the (11-20) rhombohedral BaHfP2 surface (R-3m, rhombohedral) (film 7.8 angstroms in thickness) was studied in HSE12 (remark: doubtful: this k-mesh is coarse for a metal), where its IP equals 3.7 eV.

Within PBEsol, the (010) facet of monoclinic ScNbO4 (scandium niobate) (C2/c, monoclinic) (film 10.5 angstroms in thickness) (remark: doubtful: the cells may differ in a second way, such as a distortion that only some of them made, so their differences needn't come from the stated change) is found to have an IP of 6.6 eV.

Within HSE06, the (11-20) trigonal YAgS2 surface (P3m1, trigonal) (film 4.0 angstroms in thickness) is found to have an IP of 6.2 eV.

Within vdW-DF3-opt2, the (110) tetragonal YSc2In2N5 surface (I4/mmm, tetragonal) (film 9.3 angstroms in thickness) is found to have an IP of 4.1 eV.

Within r2SCAN, the (100) tetragonal K2HgSnSe4 surface (I-42m, tetragonal) (film 12.0 angstroms in thickness) is found to have an IP of 5.8 eV.

the (100) tetragonal Sr5Se4Te surface (I4/m, tetragonal) (film 9.9 angstroms in thickness) was studied in HSE06, where its IP equals 4.9 eV.

Within PBEsol, a slab cut parallel to the (111) plane of Cs2MnBr6 (thickness: approx. 12 Å, indexing: ordered cell, substitution: Tl for outermost Cs) is found to have an IP of 6.5 eV.

A 2D sheet of monoclinic Sn2WMo2S10 (Cm, monoclinic) (2-layer-thick film) was studied in HSE06+D3, where its IP equals 6.1 eV.

Within PBEsol, the (010) surface of MgY2HfO6 (P21/c) (5.7 Å film) is found to have an IP of 5.5 eV.

A 2D sheet of monoclinic Hf2ZrTiSe8 (P2, monoclinic) (2-layer-thick film) was studied in r2SCAN+D3(BJ), where its IP equals 5.8 eV.

the (001) monoclinic ThPo2Br2 surface (C2/m, monoclinic) (film 6.7 angstroms in thickness) was studied in HSE06 (remark: doubtful: this k-mesh is coarse for a metal), where its IP equals 5.5 eV.

Within HSE06, the (001) cubic PbF3 surface (Fm-3m, cubic) (film 9.0 angstroms in thickness) is found to have an IP of 9.3 eV.